Simulation summary

harmonic transition-state theory on r2SCAN+rVV10//rev-vdW-DF2 run on the reaction cyclo[CH(CH(CH3)2)CH2CH2CH(CH3)CH2CH2]* → cyclo[C(CH(CH3)2)CH2CH2CH(CH3)CH2CH2]* + H* on Ru(10-11) (remark: the same calculation in rev-vdW-DF2 missed its lab check on barriers; a lower path, on which other bonds change too, may exist) finished: log10 of the forward rate constant in s⁻¹ (200 °C) = 0.6, log10 of the forward rate constant in s⁻¹ (300 °C) = 2.7, log10 of the forward rate constant in s⁻¹ (400 °C) = 4.2, log10 of the backward rate constant in s⁻¹ (300 °C, per site at unit coverages) = 1.1, log10 of the reaction probability per collision from the gas (300 °C) = -0.6
harmonic transition-state theory on optB88-vdW//rev-vdW-DF2 run on decomposition of adsorbed SiH3N(CH3)2 to adsorbed N(CH3)2 and adsorbed SiH3 on the Mo(110) surface (remark: the same calculation in rev-vdW-DF2 missed its lab check on barriers; it probably has a faster way to split) finished: log10 of the forward rate constant in s⁻¹ (200 °C) = 8.8, log10 of the forward rate constant in s⁻¹ (300 °C) = 9.7, log10 of the forward rate constant in s⁻¹ (400 °C) = 10.3, log10 of the backward rate constant in s⁻¹ (300 °C, per site at unit coverages) = 6.4, log10 of the reaction probability per collision from the gas (300 °C) = 0.0